First-principles data

According to HISS, a (100) film of BaSr8Ca4 (about 7 Å thick (on the ordered crystal's own axes), with Na for the outermost Ca) has a workfunction of 2.56 eV. At the TM level, the YB₄ (101) surface (No. 127) (6.9 Å film) shows a workfunction of 4.07 eV. As measured, YB4 (phase not stated) has a work function of 3.2 eV (1530 to 1890 K, Richardson value, powder cathode on Ta after conditioning, thermionic emission). At the r2SCAN level, a (101̄0) surface slab of YNb₂B₆ (about 14 Å thick ({11-20} on the underlying hexagonal axes), with Ta for the outermost Nb) shows a workfunction of 5.20 eV. At the PBEsol level, the TlNiO₃ (100) surface (No. 62) (10.6 Å film) (remark: doubtful) shows a workfunction of 5.91 eV. At the SOGGA level, the (100) surface of Co4Ni5 (I4/mmm) (7.4 Å film) shows a workfunction of 4.49 eV. According to EV93, the NbNi₂Al₅ (100) surface (No. 139) (5.9 Å film) has a workfunction of 4.07 eV. At the HSE06 level, the Mn₂Co₃Al (010) surface (No. 65) (17.8 Å film) (remark: doubtful) shows a workfunction of 4.15 eV. According to r2SCAN+SOC, the rock salt InAs (110) surface (4.0 Å film) has a workfunction of 4.70 eV. In experiments on InAs (F-43m), the work function is 4.9 eV (single crystal, (110) face, cleaved facet). According to PBEsol, the Ta₄Cr (100) surface (No. 87) (10.8 Å film) has a workfunction of 4.06 eV. At the r2SCAN+rVV10 level, the (100) surface of CeOsSi3 (I4mm) (12.5 Å film) shows a workfunction of 4.29 eV. According to r2SCAN, the LuB₁₂ (001) surface (No. 225) (7.4 Å film) has a workfunction of 5.32 eV. In the lab, LuB12 (phase not stated) shows a work function of 4.3 eV (compact sample, effective value at 1900 K, thermionic emission). At the PBEsol+SOC level, the (110) surface of L10 FeNi (P4/mmm) (7.0 Å film) shows a workfunction of 4.73 eV. At the r2SCAN level, the La₃Pt₄Ge₂ (001) surface (No. 12) (16.5 Å film) shows a workfunction of 3.57 eV. At the PBEsol+SOC level, the Ti₂Co (100) surface (No. 139) (11.8 Å film) shows a workfunction of 3.85 eV. According to LDA, the AgAl (001) surface (No. 227) (10.0 Å film) has a workfunction of 4.65 eV. According to r2SCAN, the (100) surface of ScTi2N2 (Immm) (9.3 Å film) has a workfunction of 3.14 eV. According to r2SCAN+SOC, the YScPd₄Sn₂ (112̄0) surface (No. 166) (9.3 Å film) has a workfunction of 3.73 eV. According to r2SCAN+SOC, a (001) surface slab of Ti₂Rh₃ (about 8 Å thick, with Ir for the outermost Rh) has a workfunction of 4.67 eV. According to HSEsol, the (001) surface plane of westerveldite (FeAs) (5.9 Å film) (remark: not the ground state; doubtful) has a workfunction of 5.05 eV. According to v2-sregTM, the RhPt₂Al₃ (110) surface (No. 123) (6.2 Å film) has a workfunction of 4.96 eV. According to r2SCAN, a (110) surface slab of YScIrZn (about 10 Å thick, with Lu for the outermost Sc) has a workfunction of 3.39 eV. At the r2SCAN level, the Sc₆GeTe₅ (010) surface (No. 12) (12.2 Å film) shows a workfunction of 3.26 eV. At the WC level, the Ti₃MnPd₄ (110) surface (No. 123) (10.9 Å film) shows a workfunction of 4.18 eV. According to PBEsol, the (11-20) surface of V4C3 (R-3m) (5.8 Å film) has a workfunction of 3.96 eV.